Formula & System & Functional & Remark & Isotropic hyperfine coupling constant of ¹⁷⁷Hf [MHz] & ¹⁷⁷Hf anisotropic hyperfine parameter b (A∥ = a + 2b) [MHz] \\
\hline
m-hafnium(IV) oxide & F incorporated on the O sublattice next to Nb incorporated on the Hf sublattice, charge -1, spin 1/2, on the O site with 3 Hf at a mean 2.08 Å, about C1 symmetry, nucleus: Hf with 7 O at 2.05 to 2.26 Å, 5.69 Å from the atom with the most spin & DD-PBE0 on HSE06 geometries & hardly checked against measurements for such a metal; this charge is never the stable one; the isotropic part lacks core polarization & -6.02 & 0.18 \\